Simulation summary

HSE06 ΔSCF on r2SCAN+rVV10 geometries predicts that an N atom (in C6H18N3Ti; bonded to 2 C and Ti; one of 2 alike) of the adsorbed product of the step O-H* + Ti(NMe2)4 → O-Ti(NMe2)3* + HNMe2 on a-InGaZnO4 with OH coverage of 6.9 nm⁻² (surface coverage 0.86 nm⁻²) (remark: not checked against measurements; one small patch, and a learned potential made the glass; the surface is metastable, as it has a lower form; the product may have lower forms) has a N 1s photoemission binding-energy shift ΔE_b from the N site bonded to 2 C and Ti in an isolated TDMAT molecule of -0.71 eV.
rev-vdW-DF2 gives the reaction CH3CH(CH)CH3* → CH3CH(C)CH3* + H* on Al-terminated γ-TiAl(110) a TS C···H distance (bond cleavage) of 1.64 Å, an abs(ν_imag) at the TS, rigid slab of 911 cm^-1, a net QTAIM charge on the adsorbate in the transition state of -2.02 e and a ZPE(TS) − ZPE(reactant state) of -0.14 eV.
PBE0-D3(BJ)//ωB97X-D3(BJ) predicts that H-atom loss on electron ionization of gaseous IrH(PF3)3 (products: Ir(PF3)3⁺ + H + 2 e⁻) (remark: not checked against measurements) has a thermochemical threshold at 0 K of 10.87 eV.
r2SCAN predicts that a Zn atom (neighbours O at 1.93, 1.95, 1.97 and 2.05 Å; nearest metal Ga at 2.99 Å) in amorphous phase of In-Ga-Zn-O with 1:2:1 cation stoichiometry (sample 3, generated by quenching, no defect introduced) (remark: not checked against measurements; a learned potential made the glass) has an initial-state Zn 1s core-level binding energy shift relative to the Zn average in the defect-free film of 0.00 eV.
ωB97M-V/SMD//B3LYP-D4 gives the second transition state in the aqueous cleavage of the Ge-O bond of Ge(OH)2F-OSiH3 (a cluster model of SiGe's oxide) by HF with H3O⁺ (3 further explicit waters, etchant at 1 mol/L, its parts already together, associative path; at this point: H transfer) a Wiberg index of the scissile Ge–O bond to the leaving group of 0.69, an intrinsic atomic orbital (IAO) charge on the Ge center of 1.84 e and an IAO charge on the leaving O of -0.96 e.
r2SCAN+rVV10 predicts that a metal-ferroelectric-metal stack of (001)-oriented Pca2_1 Hf0.5Zr0.5O2 and Si-terminated CoSi2(001) at zero bias (6 cation planes thick, ordered alloy, fluorite-type CoSi2 strained to fit the film, abrupt single-domain model, polarization counted from cubic fluorite, planes counted from the interface that the polarization points away from) (remark: not checked against measurements; the electrode is strained by up to 5.1%) has a local cation–anion polar displacement normal to the interface at cation plane 2 of 0.29 Å, a local cation–anion polar displacement normal to the interface at cation plane 3 of 0.29 Å, a local cation–anion polar displacement normal to the interface at cation plane 4 of 0.30 Å and a local cation–anion polar displacement normal to the interface at cation plane 5 of 0.28 Å.
r2SCAN with HSE06 band edges predicts that interstitial P in bixbyite In2O3 [Ia-3] (remark: a lower state may be missing; an unsure finite-size correction) has a zero-phonon line (ZPL) for hole capture at q = +3 of 1.94 eV, a Franck-Condon shift d_FC for capture of a hole by a center of charge +3 of 2.16 eV, a mean phonon energy ħω for hole capture at q = +3 of 39 meV, a lower limit of the Huang-Rhys parameter for hole capture at q = +3 of 55.1 and a classical energy barrier for hole capture by multiphonon emission at charge +3 of 0.01 eV.
scalar-relativistic ωB97M-V predicts that the titanium–rhenium neutral-atom pair in isolation (most stable electronic state found, E = 0 for the dissociated atoms) (remark: not checked against measurements) has an interatomic potential at 0.7 Å of 653.7 eV, an interatomic potential at 0.8 Å of 372.2 eV and an interatomic potential at 0.9 Å of 215.4 eV.